Computed values

Formula & Space group & System & Functional & Remark & Highest Γ-point phonon frequency [cm⁻¹] \\
\hline
Nb$_{6}$CN$_{5}$ & P$\bar{3}$m1 & - & DFT (PBEsol) & without LO-TO splitting & 668 \\
BiSeCl & Pmmn & - & SevenNet-l3i5+D3(BJ) (machine-learned potential) & without LO-TO splitting & 200 \\
TiRu3 & Pm-3m & - & hybrid DFT (HSE06) & without LO-TO splitting & 226 \\
CoB & Pnma & - & hybrid DFT (HSE06) & without LO-TO splitting & 729 \\
GaAgZr & I4mm & - & MACE-MPA-0 (machine-learned potential) & without LO-TO splitting & 171 \\
L12 Ni$_{3}$Mn & Pm$\bar{3}$m & -1% uniaxial strain along [110] & MEAM (force field) & without LO-TO splitting & 324 \\
Pt3Sn2Pb & R32 & - & DFT (PBEsol) & without LO-TO splitting & 185 \\
Heusler Co$_{2}$MnSi & - & -1% biaxial strain in the (001) plane & DFT (r2SCAN) & without LO-TO splitting & 334 \\
MoCdN$_{2}$ & P6$_{3}$mc & on the lattice of ZnMoN2 & PET-OMat-S (machine-learned potential) & without LO-TO splitting & 951 \\
Nb$_{4}$Hf & C2/m & - & HSEsol & without LO-TO splitting & 185 \\
Al$_{2}$In$_{2}$Sc$_{3}$N$_{7}$ & R$\bar{3}$m & - & DFT (r2SCAN) & without LO-TO splitting & 714 \\
ScBa$_{2}$O$_{3}$F & P4/nmm & -0.8% uniaxial strain along [001] & DFT (r2SCAN) & without LO-TO splitting & 601 \\
CdLi$_{2}$I$_{4}$ & C2/m & - & DFT (r2SCAN) & without LO-TO splitting & 309 \\
VN & P$\bar{6}$2m & on the lattice of TiN & hybrid DFT (HSE06) & without LO-TO splitting & 653 \\
Cu$_{2}$Pt$_{3}$ & P$\bar{3}$m1 & - & DFT (r2SCAN) & without LO-TO splitting & 240 \\
Li2Mg2TlGaO6 & C2 & - & DFT (PBEsol) & without LO-TO splitting & 575 \\
Cu$_{2}$CoCa & R3m & - & DFT (PBEsol) & without LO-TO splitting & 279 \\
RhTa & Pmma & - & DFT (r2SCAN) & without LO-TO splitting & 198 \\
Pt$_{3}$SrSi$_{2}$ & P6/mmm & - & PET-MAD-S 1.6 (machine-learned potential) & without LO-TO splitting & 362 \\
AuLi4 & I4/mmm & - & PET-MAD-S 1.6 (machine-learned potential) & without LO-TO splitting & 410 \\
Al$_{3}$ZnSc$_{2}$ & P6$_{3}$/mmc & - & hybrid DFT (HSE06) & without LO-TO splitting & 436 \\
Cu$_{2}$YAs$_{2}$ & P$\bar{3}$m1 & - & PET-OMat-S (machine-learned potential) & without LO-TO splitting & 213 \\
IrCuK$_{2}$H$_{6}$ & P$\bar{3}$m1 & +0.5% biaxial strain in the (0001) plane & DFT (r2SCAN) & without LO-TO splitting & 1969 \\
ZrTe$_{2}$ & R$\bar{3}$m & at 3 GPa & r2SCAN+D3(BJ) & without LO-TO splitting & 229 \\
AlGaS$_{2}$Se & Cm & +1% biaxial strain in the (100) plane, other dimensions held & hybrid DFT (HSE06) & without LO-TO splitting & 498 \\
MgCs$_{2}$H$_{4}$ & I4/mmm & +1.6% uniaxial strain along [100], other dimensions held & hybrid DFT (HSE06) & without LO-TO splitting & 1037 \\
Pt$_{2}$YBa & Amm2 & - & PET-MAD-S 1.6 (machine-learned potential) & without LO-TO splitting & 141 \\
MgHfZnGa & Pmmm & +2.25% biaxial strain in the (010) plane & DFT (r2SCAN) & without LO-TO splitting & 288 \\
CoMnSe$_{2}$ & P$\bar{4}$m2 & - & optB86b-vdW & doubtful; without LO-TO splitting & 308 \\
Fe$_{2}$GaV & P4/mmm & - & DFT (r2SCAN) & without LO-TO splitting & 333 \\
Al$_{2}$InNP$_{2}$ & Imm2 & - & DFT (r2SCAN) & without LO-TO splitting & 723 \\
Cs2MoOBr5 & I4mm & +3% biaxial strain in the (001) plane & DFT (PBEsol) & without LO-TO splitting & 963 \\